Simulation summary

According to DD-RSH-CAM, Pt replacing In (Pt_In) in w-InN (remark: an unsure finite-size correction; spin-orbit coupling matters here, and is left out; less sure for a partly filled d or f shell; a lower state may be missing; this method missed its lab check) has a (3+/2+) level relative to the valence band maximum of 0.32 eV, a (3+/2+) level's depth below the conduction band minimum of 0.36 eV, a (2+/+) level relative to the valence band maximum of 0.59 eV and a (2+/+) level's depth below the conduction band minimum of 0.09 eV.

According to DD-r2SCAN, F on O's site in cubic Sc2O3 (Ia-3) (net spin 0 μB at charge +1 and 1 μB at charge 0) has a (+/0) level relative to the valence band maximum of 5.86 eV and a (+/0) level's depth below the conduction band minimum of 0.86 eV.

At the DD-RSH-CAM level, a Pd interstitial (Pd_i) in c-BN (remark: a lower state may be missing; less sure for a partly filled d or f shell; this method missed its lab check) shows a (3+/2+) level relative to the valence band maximum of 1.03 eV and a (3+/2+) level's depth below the conduction band minimum of 5.51 eV.

According to hybrid DFT (HSE06), Si replacing Hf neighboring the O vacancy (Si_Hf–V_O) in HfZrO4 (Pc) (on the O site with 2 Hf + 2 Zr neighbours at a mean 2.19 Å, net spin 1 μB at charge +1 and 0 μB at charge 0, in a metastable form at charge 0) (remark: one charge is never the lowest (negative U)) has a (+/0) level relative to the valence band maximum of 4.21 eV and a (+/0) level's depth below the conduction band minimum of 1.41 eV.

At the DFT (r2SCAN) level, Mg replacing Hf neighboring a H interstitial (Mg_Hf–H_i) in monoclinic HfO2 (P2_1/c) (net spin 0 μB at charge +1 and 1 μB at charge 0) (remark: one charge is never the lowest (negative U); this method missed its lab check) shows a (+/0) level relative to the valence band maximum of 0.38 eV and a (+/0) level's depth below the conduction band minimum of 4.21 eV.

At the DFT (r2SCAN) level, P replacing Si neighboring the C vacancy (P_Si–V_C) in 4H-SiC (on the quasi-cubic site of C and the quasi-cubic site of Si, net spin 1 μB at charge +2 and 0 μB at charge +1, in a metastable form at charge +1) (remark: this method missed its lab check) shows a (2+/+) level relative to the valence band maximum of 0.65 eV and a (2+/+) level's depth below the conduction band minimum of 1.96 eV.

According to dielectric-dependent range-separated hybrid r2SCAN, vanadium on Zr's site in free-standing monolayer ZrNCl (β) (remark: such values missed their lab check) has a (+/0) level relative to the valence band maximum of 2.02 eV, a (+/0) level's depth below the conduction band minimum of 1.86 eV, a Fermi-level position of the +1/0 charge-state transition, with the vacuum level as zero of -5.95 eV, a (0/-) level relative to the valence band maximum of 2.57 eV, a (0/-) level's depth below the conduction band minimum of 1.31 eV and a Fermi-level position of the 0/-1 charge-state transition, with the vacuum level as zero of -5.40 eV.

At the hybrid DFT (HSE06) level, Ti replacing Al (Ti_Al) in rhombohedral LaAlO3 (remark: less sure for a partly filled d or f shell; r2SCAN misplaces the host's 4f levels; the host's gap may be too narrow; this method missed its lab check) shows a (+/0) level relative to the valence band maximum of 4.06 eV and a (+/0) level's depth below the conduction band minimum of 1.42 eV.

At the DD-r2SCAN level, Sn replacing Zn (Sn_Zn) in ZnTe (F-43m) (in its lowest form at each charge) (remark: not checked against measurements) shows a (2+/+) level relative to the valence band maximum of 0.77 eV, a pressure coefficient of the energy separation from the VBM up to the (+2/+1) level of 1 meV/GPa and a shift per unit pressure of the (+2/+1) trap depth measured from the conduction band edge, E_C − E_T of 105 meV/GPa.

According to hybrid DFT (HSE06), Pt replacing Zn (Pt_Zn) in MgZn7Se8 (F-43m) (an ordered alloy, on the 4b site with 4 Se neighbours at a mean 2.47 Å) (remark: spin-orbit coupling matters here, and is left out; less sure for a partly filled d or f shell; the host's gap may be too narrow) has a (+/0) level relative to the valence band maximum of 0.66 eV, a (+/0) level's depth below the conduction band minimum of 1.84 eV, a (0/-) level relative to the valence band maximum of 1.63 eV and a (0/-) level's depth below the conduction band minimum of 0.86 eV.

According to DD-RSH-CAM, Be replacing Si (Be_Si) in zircon-type ZrSiO4 has a (2+/+) level relative to the valence band maximum of 1.29 eV, a (2+/+) level's depth below the conduction band minimum of 6.70 eV, a (+/0) level relative to the valence band maximum of 1.98 eV, a (+/0) level's depth below the conduction band minimum of 6.02 eV, a (0/-) level relative to the valence band maximum of 2.58 eV and a (0/-) level's depth below the conduction band minimum of 5.42 eV.

According to hybrid DFT (HSE06), P replacing Al (P_Al) in wurtzite AlN (P6_3mc) (net spin 1 μB at charge +1 and 0 μB at charge 0, in a metastable form at charge +1) (remark: one charge is never the lowest (negative U)) has a (+/0) level relative to the valence band maximum of 3.16 eV and a (+/0) level's depth below the conduction band minimum of 2.43 eV.

At the r2SCAN+rVV10 level, Si substitutional at the Se site of freestanding single-layer GaSe (remark: such values missed their lab check) shows a (2+/+) level relative to the valence band maximum of -0.96 eV, a (2+/+) level's depth below the conduction band minimum of 3.56 eV, a Fermi-level position of the +2/+1 charge-state transition, with the vacuum level as zero of -7.05 eV, a (+/0) level relative to the valence band maximum of -0.10 eV, a (+/0) level's depth below the conduction band minimum of 2.69 eV and a Fermi-level position of the +1/0 charge-state transition, with the vacuum level as zero of -6.18 eV.

At the r2SCAN with HSE06 band edges level, an Ar interstitial (Ar_i) in Si2CN4 (Aea2) (remark: the carriers may be the host's own; a lower state may be missing; a charge may not be stable; the host's gap may be too narrow) shows a (0/2-) level relative to the valence band maximum of 4.69 eV and a (0/2-) level's depth below the conduction band minimum of 1.08 eV.

At the r2SCAN+rVV10+SOC level, F on S's site in free-standing monolayer SnS (puckered) (remark: such values missed their lab check) shows a (-/2-) level relative to the valence band maximum of 2.26 eV, a (-/2-) level's depth below the conduction band minimum of -0.48 eV, a Fermi-level position of the -1/-2 charge-state transition, with the vacuum level as zero of -2.70 eV, a (+/-) level relative to the valence band maximum of 1.29 eV, a (+/-) level's depth below the conduction band minimum of 0.49 eV and a Fermi-level position of the +1/-1 charge-state transition, with the vacuum level as zero of -3.67 eV.

At the rev-vdW-DF2 level, La on Mo's site in free-standing monolayer 2H-MoTe2 (remark: such values missed their lab check) shows a (+/0) level relative to the valence band maximum of -0.13 eV, a (+/0) level's depth below the conduction band minimum of 1.24 eV, a Fermi-level position of the +1/0 charge-state transition, with the vacuum level as zero of -5.21 eV, a (0/-) level relative to the valence band maximum of 0.51 eV, a (0/-) level's depth below the conduction band minimum of 0.59 eV and a Fermi-level position of the 0/-1 charge-state transition, with the vacuum level as zero of -4.57 eV.